When the band of the Hf-O stretch of OH bonded to two Hf (mixed with the skeletal bend at Hf bonded to two Cl and four O; one mode per cell) at the reacting site after the step O-HfCl3* + H2O → O-HfCl2(OH)* + HCl (earlier: HfCl4 binds at O-H and loses Cl as HCl) on hydroxylated m-HfO2(-111) (2.3 terminal OH and 2.3 μ-OH per nm²) (lateral cell size 1.3 nm²) is calculated with DFT-PBEsol (remark: the product may have lower forms), the average length of the stretching bonds is 2.144 Å.

When the reaction SiH3CH3(g) → SiH3* + CH3* (dissociative adsorption) at two neighbouring rebonded atoms at a step's foot (bare Si and bare Si) on otherwise hydrogen-terminated Si(001) 2x1 surface with rebonded SB-type steps (4.73 nm² slab cell) is calculated with transition-state theory on rev-vdW-DF2//r²SCAN+rVV10 (remark: r2SCAN+rVV10 missed its lab check on barriers), the log10[k(800 °C)/s⁻¹], starting from the adsorbed state is 6.9.

When an O atom (bonded to 2 In, 1 Ga and 1 Zn; 2.91 Å from the defect) at interstitial H (charge +1; as a hydroxyl; nearest metals Ga at 2.4 Å, In at 2.6 Å, In at 2.6 Å, In at 2.9 Å and Ga at 3.2 Å) in non-crystalline In–Ga–Zn oxide with [In]:[Ga]:[Zn] = 4:1:1 is calculated with LAK on r²SCAN geometries (remark: such values missed their lab check; a learned potential made the glass; the sign means little, as η is near 1), the ¹⁷O quadrupolar coupling constant C_Q is -4.08 MHz.

We ran binary-encounter-Bethe (BEB) theory on Hartree-Fock orbitals with an ωB97M-V threshold on gaseous SiH(NSi2H6) (name: (disilylamido)hydridosilicon) (remark: not checked against measurements) and found that its Maxwellian-averaged ionization rate coefficient at an electron temperature of 2 eV is 5.2e-16 m³/s, its Maxwellian-averaged ionization rate coefficient at an electron temperature of 3 eV is 3.7e-15 m³/s, its Maxwellian-averaged ionization rate coefficient at an electron temperature of 5 eV is 2.2e-14 m³/s and its Maxwellian-averaged ionization rate coefficient at an electron temperature of 10 eV is 1.1e-13 m³/s.

When one N2 molecule in bond-switch-generated a-SiO2 of normal density (transition-state structure in the ring of 7 Si and 7 O forming one cell's limiting constriction, whose centre lies 2.38 Å from the nearest atom of the undistorted network, shortest contact 2.55 Å from guest N to host O) is calculated with r²SCAN+rVV10 (remark: the glass is a bond-switching model), the net Bader charge on the molecule is -0.01 e, the intramolecular bond length is 1.111 Å, the maximum atomic displacement of the glass is 0.18 Å and the glass-network distortion energy ΔE_dist is 0.15 eV.

When a restructured amorphous Al2O3 surface bearing OH groups following uptake of 1.8 HCl per nm² (lateral cell area of 1.11 nm²) is calculated with r²SCAN+rVV10 (remark: a rebuilt layer, which a real surface needn't reach; one patch of a glass that a learned potential made), the back-bond scission count per cell is 2.

When N on O's site in amorphous InGaZnO4 (at an O site originally bonded to Ga at 1.81 Å, Zn at 2.00 Å, In at 2.10 Å) is calculated with HSE06 (relaxed in HSE06) (remark: a learned potential made the glass; not checked against measurements, and a related check on crystals missed; one site in one model), the transition level ε(0/+) measured down from the CBM is 0.73 eV, the transition level ε(−/0) measured down from the CBM is 0.80 eV, the transition level ε(−/+) measured from the VBM is 1.66 eV, the transition level ε(0/+) measured from the VBM is 1.69 eV and the transition level ε(−/0) measured from the VBM is 1.62 eV.

When the first transition state in the aqueous cleavage of the Ge-Sn bond of Ge(OH)3-SnH3 (a cluster model of GeSn) by HF (3 further explicit waters, etchant at 1 mol/L, associative path; at this point: Ge-F forms) is calculated with ωB97M-V/SMD//B3LYP-D4, the Wiberg index of the scissile Ge–Sn bond to the leaving group is 0.87, the IAO-derived charge of the germanium center is 1.25 e, the partial charge on the leaving tin from intrinsic atomic orbital analysis is 0.60 e and the Wiberg bond index (WBI) for the incipient Ge–F bond is 0.13.

We ran r²SCAN+rVV10 on a slab model of the monoclinic Hf0.5Zr0.5O2 (110) surface (P21/c, free-standing, 8 cation layers) (clean (2×1) slab, Hf planes alternating with Zr planes) (remark: not checked against measurements) and found that its interlayer spacing between cation layers 1 and 2 (numbered from the surface with the higher vacuum level) is 1.259 Å, its interlayer spacing between cation layers 2 and 3 (numbered from the surface with the higher vacuum level) is 2.268 Å, its interlayer spacing between cation layers 3 and 4 (numbered from the surface with the higher vacuum level) is 1.432 Å, its interlayer spacing between cation layers 4 and 5 (numbered from the surface with the higher vacuum level) is 2.175 Å, its interlayer spacing between cation layers 5 and 6 (numbered from the surface with the higher vacuum level) is 1.431 Å and its interlayer spacing between cation layers 6 and 7 (numbered from the surface with the higher vacuum level) is 2.264 Å.

We ran RPBE//r²SCAN+rVV10 on the etch step *MoF4 + *F → MoF5(g) (the Mo is an adatom, and takes F from the terrace) on Mo(110) with 3.6 F per nm² on its terrace (1.12 nm² cell) (remark: not checked against measurements; the open-shell product is less sure) and found that its ΔE_rxn (to separated products) is 3.30 eV and its desorption energy (E_des) of the gas-phase product is 2.76 eV.

We ran rev-vdW-DF2 on CH3CH2CH3 adsorbed on W(110) (remark: this method missed its lab check) and found that its energy of adsorption (negative = exothermic) is -0.38 eV and its ΔEf [CH4(g)/H2(g) reference] is 0.96 eV.

When Ru2NbAl [Fm-3m] (r2SCAN structure) is calculated with DFT-r2SCAN (remark: its Fermi surface is small, so slight doping could change this greatly; it has a gap, or nearly one, in some functional, so may be no metal), the Sharvin conductance per unit area through the (001) plane is 0.0316 ×10¹⁵ S/m², the Sharvin conductance per unit area through the (110) plane is 0.0336 ×10¹⁵ S/m² and the Sharvin conductance per unit area through the (111) plane is 0.0350 ×10¹⁵ S/m².

We ran HSE06 on r²SCAN geometries on an In atom (neighbours O at 2.08, 2.12, 2.14, 2.17 and 2.18 Å; nearest metal Zn at 3.05 Å; 5.16 Å from the defect) at an O vacancy (charge +1; the missing O was bonded to 3 Zn; nearest metals Zn at 1.7 Å, Zn at 1.8 Å, Zn at 2.1 Å, Zn at 2.9 Å and Zn at 3.2 Å) in amorphous indium-zinc oxide (1:2 In:Zn) (remark: a learned potential made the glass; it may ionize in a larger cell; this form is never the stable one in HSE06) and found that its s-orbital spin population in the atom's PAW sphere is 0.003 electrons, its p-projected spin density integrated over the atomic PAW sphere is 0.003 electrons and its local d spin magnetization in the PAW sphere is 0.001 electrons.

We ran r²SCAN+rVV10 on layered hexagonal (held flat) ZnO with Ca on 25% of the cation sites (stress-free, one quasi-random Zn36Ca12O48 cell) and found that its mean Bader charge on Zn atoms is 1.29 e, its mean Bader charge on Ca atoms is 1.52 e and its mean Bader charge on O atoms is -1.34 e.

We ran ωB97M-V without VV10//ωB97X-D3(BJ) on gaseous BeBr (name: beryllium monobromide) (remark: not checked against measurements) and found that its mean static electronic polarisability is 7.21 Å^3.

When the gas-phase dissociative ionization e⁻ + BMe2(NEtMe) → BMe2⁺ + NEtMe + 2 e⁻ is calculated with CCSD(T)//ωB97X-D3(BJ) (remark: not checked against measurements), the thermodynamic energy threshold E_thr at 0 K is 11.39 eV.